Q: What does r2SCAN with spin–orbit coupling give for electrons in monazite-type CaSO4 (space group P21/c)?
A: The S at carrier concentration 1e+18 cm⁻³ and T = 300 K is -409 μV K⁻¹, the S at carrier concentration 1e+19 cm⁻³ and T = 300 K is -218 μV K⁻¹, the S at carrier concentration 1e+20 cm⁻³ and T = 300 K is -73 μV K⁻¹ and the S at carrier concentration 1e+21 cm⁻³ and T = 300 K is -29 μV K⁻¹.

Task: estimate the HSE06 with spin–orbit coupling result for valence-band holes in AgBaInSe3 (space group P21/m).
Answer: S at carrier concentration 1e+18 cm⁻³ and T = 600 K 605 μV K⁻¹, S at carrier concentration 1e+19 cm⁻³ and T = 600 K 408 μV K⁻¹, S at carrier concentration 1e+20 cm⁻³ and T = 600 K 215 μV K⁻¹ and S at carrier concentration 1e+21 cm⁻³ and T = 600 K 38 μV K⁻¹

Q: What does r2SCAN+rVV10 give for Sr4SnS5 (space group I4) (at 300 K)?
A: The wavenumber below which vibrational modes carry 50% of the heat current is 37 cm-1 and the wavenumber below which vibrational modes carry 90% of the heat current is 133 cm-1.

Task: estimate the r²SCAN result for C3GaTi4 (space group P63/mmc).
Answer: square root of the per-axis mean-square displacement (MSD) of Ti at 298 K 0.052 angstrom, square root of the per-axis mean-square displacement (MSD) of Ga at 298 K 0.094 angstrom and square root of the per-axis mean-square displacement (MSD) of C at 298 K 0.059 angstrom